{"compound": "rhombohedral TiCu", "space_group": "R-3m, #166", "method": "DFT-LDA", "remark": "doubtful: it includes the strain energy of another functional's geometry", "energy relative to the P-6m2 structure [meV/atom]": 8.92}